## Ni2SbAs in P-6m2, No. 187, (11-20) facet, d_slab = 7.5 Å
LDA results
D(E) averaged from about 0.2 eV below to about 0.2 eV above EF: 0.604 states/eV per atom

## bcc Fe in Im-3m, No. 229, (001) facet, d_slab = 12.5 Å
PBE results
D(E) averaged from about 0.2 eV below to about 0.2 eV above EF: 1.111 states/eV per atom
spin polarization P close to the Fermi level: 0.96 %
maximum atom-resolved spin moment: 3.069 Bohr magnetons

## Ti in P6/mmm, No. 191, (11-20) facet, d_slab = 6.8 Å
PBE results
D(E) averaged from about 0.2 eV below to about 0.2 eV above EF: 1.822 states/eV per atom

## Th2Ag, (101) film, about 9 Å thick
r2SCAN results
D(E) averaged from about 0.2 eV below to about 0.2 eV above EF: 1.222 states/eV per atom

## Co4HfZrSi4 in C2/m, No. 12, (010) facet, d_slab = 7.4 Å
PBEsol results
D(E) averaged from about 0.2 eV below to about 0.2 eV above EF: 1.020 states/eV per atom

## InAlBi2 in R-3m, No. 166, (11-20) facet, d_slab = 8.5 Å
LDA results
D(E) averaged from about 0.2 eV below to about 0.2 eV above EF: 0.581 states/eV per atom

## alpha-Hf
PBEsol results
D(E) averaged from about 0.2 eV below to about 0.2 eV above EF: 0.821 states/eV per atom

## CdI2-type PdTe2, (11-20) facet, d_slab = 8.1 Å
r2SCAN results
remark: doubtful
D(E) averaged from about 0.2 eV below to about 0.2 eV above EF: 0.518 states/eV per atom

## NiCuSb2 in P-3m1, No. 164, (11-20) facet, d_slab = 4.0 Å
LDA results
D(E) averaged from about 0.2 eV below to about 0.2 eV above EF: 0.535 states/eV per atom

## rutile-type IrO2, (001) facet, d_slab = 4.7 Å
LDA results
D(E) averaged from about 0.2 eV below to about 0.2 eV above EF: 1.037 states/eV per atom

## ZrMoS4 in Cm, No. 8, two-dimensional structure, layer count 1
PBE results
D(E) averaged from about 0.2 eV below to about 0.2 eV above EF: 0.589 states/eV per atom

## CsCl-type YCu
PBEsol results
D(E) averaged from about 0.2 eV below to about 0.2 eV above EF: 0.567 states/eV per atom
⟨vF⟩: 5.972 10⁵ m/s